DFT results

crystal & method & W-H distance (new bond, first product) [angstrom] & MBO(W–H) for the new bond in the first product & Hirshfeld charge of W in the first product [e] & length of the newly formed Si–Cl bond in the second product [angstrom] & MBO(Si–Cl) for the new bond in the second product & Hirshfeld atomic charge of Si in the second reaction product [e] \\
\hline
bimolecular gas-phase exchange WH₂Cl₄ + SiH₄ → WH₃Cl₃ + SiH₃Cl & ωB97X-D3(BJ) & 1.66 & 0.89 & 0.44 & 2.05 & 1.13 & 0.34 \\